Within DFT (r2SCAN), a (110) slab of Ti3MoNi2 (#123) (t_film = 8.7 Å) is found to have an avg. NN distance rNN of 2.487 angstrom, a height difference between the highest and lowest nuclei in the film of 6.619 angstrom and a smallest interatomic separation of 2.408 angstrom.
Within hybrid DFT (HSE06), a (100) slab of LiCaBi (#62) (t_film = 15.4 Å) is found to have an avg. NN distance rNN of 2.913 angstrom, a height difference between the highest and lowest nuclei in the film of 17.38 angstrom and a smallest interatomic separation of 2.674 angstrom.
A (100) slab of BaMgAg (#129) (t_film = 7.0 Å) was studied in DFT (r2SCAN), where its avg. NN distance rNN equals 3.042 angstrom, its height difference between the highest and lowest nuclei in the film equals 4.752 angstrom and its smallest interatomic separation equals 2.787 angstrom.
A (100) slab of KCd2F5 (#71) (t_film = 7.0 Å) was studied in hybrid DFT (HSE06), where its avg. NN distance rNN equals 2.228 angstrom, its height difference between the highest and lowest nuclei in the film equals 5.970 angstrom and its smallest interatomic separation equals 2.134 angstrom.
Within DFT-PBEsol, a (110) slab of Fe5Co3Pd2 (#123) (t_film = 7.7 Å) is found to have an avg. NN distance rNN of 2.414 angstrom, a height difference between the highest and lowest nuclei in the film of 6.016 angstrom and a smallest interatomic separation of 2.325 angstrom.
A (10-10) film of YPt2Sn (about 12 Å thick, with Ni for the outermost Pt) was studied in DFT-PBEsol, where its avg. NN distance rNN equals 2.634 angstrom, its distance between the outermost atomic planes equals 9.728 angstrom and its minimum distance d_min from a substitution site to any atom in the rest of the slab equals 2.505 angstrom.
A (110) slab of YAlC (#63) (t_film = 16.2 Å) was studied in DFT (r2SCAN), where its avg. NN distance rNN equals 2.154 angstrom, its height difference between the highest and lowest nuclei in the film equals 15.35 angstrom and its smallest interatomic separation equals 1.970 angstrom.
Within DFT (r2SCAN), a (110) slab of HfPdCu (#123) (t_film = 9.5 Å) is found to have an avg. NN distance rNN of 2.667 angstrom, a height difference between the highest and lowest nuclei in the film of 7.194 angstrom and a smallest interatomic separation of 2.632 angstrom.
The (11-20) surface of BaRuPtO6 (P312) (5.3 Å film) was studied in DFT (r2SCAN), where its avg. NN distance rNN equals 1.892 angstrom, its height difference between the highest and lowest nuclei in the film equals 4.051 angstrom and its smallest interatomic separation equals 1.729 angstrom.
Within DFT (r2SCAN), the (100) surface of Pt4Cu3Al (C2/m) (3.9 Å film) is found to have an avg. NN distance rNN of 2.539 angstrom, a height difference between the highest and lowest nuclei in the film of 2.533 angstrom and a smallest interatomic separation of 2.498 angstrom.
Within DFT (r2SCAN), a (10-11) slab of TaNiSi (#166) (t_film = 9.9 Å) is found to have an avg. NN distance rNN of 2.370 angstrom, a height difference between the highest and lowest nuclei in the film of 8.850 angstrom and a smallest interatomic separation of 2.315 angstrom.
The (110) surface of Mo4Rh5Zn (P4/mmm) (7.7 Å film) was studied in DFT (r2SCAN), where its avg. NN distance rNN equals 2.585 angstrom, its height difference between the highest and lowest nuclei in the film equals 6.392 angstrom and its smallest interatomic separation equals 2.541 angstrom.
Within DFT-PBEsol, a (11-20) film of CuCoS2 (about 12 Å thick (on the ordered crystal's own axes), with Cd for the outermost Co) is found to have an avg. NN distance rNN of 2.159 angstrom, a distance between the outermost atomic planes of 10.52 angstrom and a minimum distance d_min from a substitution site to any atom in the rest of the slab of 2.458 angstrom.
A (100) slab of YMn2B2 (#139) (t_film = 6.9 Å) was studied in DFT-PBEsol, where its avg. NN distance rNN equals 2.113 angstrom, its height difference between the highest and lowest nuclei in the film equals 5.358 angstrom and its smallest interatomic separation equals 1.705 angstrom.
A (110)-cut slab of Pd2AuZn (approx. thickness 9 Å, Ag instead of the outermost Au) was studied in DFT-PBEsol, where its avg. NN distance rNN equals 2.633 angstrom, its distance between the outermost atomic planes equals 7.160 angstrom and its minimum distance d_min from a substitution site to any atom in the rest of the slab equals 2.725 angstrom.
Within DFT (r2SCAN), the (11-20) surface of ScVB4 (P6/mmm) (6.0 Å film) is found to have an avg. NN distance rNN of 1.944 angstrom, a height difference between the highest and lowest nuclei in the film of 4.920 angstrom and a smallest interatomic separation of 1.700 angstrom.
A (110)-cut slab of Ti5Ru3 (approx. thickness 9 Å, Fe instead of the outermost Ru) was studied in DFT-PBEsol, where its avg. NN distance rNN equals 2.444 angstrom, its distance between the outermost atomic planes equals 6.353 angstrom and its minimum distance d_min from a substitution site to any atom in the rest of the slab equals 2.390 angstrom.
A (001) slab of Zr2Si (#139) (t_film = 7.6 Å) was studied in DFT (r2SCAN), where its avg. NN distance rNN equals 2.787 angstrom, its height difference between the highest and lowest nuclei in the film equals 5.130 angstrom and its smallest interatomic separation equals 2.766 angstrom.
Within DFT (r2SCAN), a (110) slab of AgBO2 (#122) (t_film = 8.2 Å) is found to have an avg. NN distance rNN of 1.664 angstrom, a height difference between the highest and lowest nuclei in the film of 7.503 angstrom and a smallest interatomic separation of 1.340 angstrom.
A (010)-cut slab of VMo2 (roughly 11 Å in thickness, a {110} face of the cubic parent, outermost vanadium substituted with niobium) was studied in DFT-PBEsol, where its avg. NN distance rNN equals 2.604 angstrom, its distance between the outermost atomic planes equals 8.874 angstrom and its minimum distance d_min from a substitution site to any atom in the rest of the slab equals 2.641 angstrom.
Within DFT (r2SCAN), the (001) surface of TaTi2O6 (P42/mnm) (8.9 Å film) is found to have an avg. NN distance rNN of 1.897 angstrom, a height difference between the highest and lowest nuclei in the film of 7.463 angstrom and a smallest interatomic separation of 1.874 angstrom.
Within DFT (r2SCAN), the (11-20) surface of Sc4Ir3Ag (R-3m) (9.1 Å film) is found to have an avg. NN distance rNN of 2.700 angstrom, a height difference between the highest and lowest nuclei in the film of 7.106 angstrom and a smallest interatomic separation of 2.576 angstrom.
A (100) slab of ordered Ga0.5Al0.5As (#44) (t_film = 7.4 Å) was studied in DFT (r2SCAN), where its avg. NN distance rNN equals 2.588 angstrom, its height difference between the highest and lowest nuclei in the film equals 7.172 angstrom and its smallest interatomic separation equals 2.578 angstrom.
Within r2SCAN+rVV10, a freestanding sheet of NbCr2Se6 (#12) (number of layers: 2) is found to have an avg. NN distance rNN of 2.507 angstrom, a distance between the outermost atomic planes of 9.225 angstrom and an average interlayer distance d of 6.015 angstrom.